First-principles data

* PNO (space group P32, trigonal): MS1 calculated smallest direct gap 6.379 eV
* CdSnZn2Te4 (space group I-4, tetragonal): r2SCANh calculated smallest direct gap 1.926 eV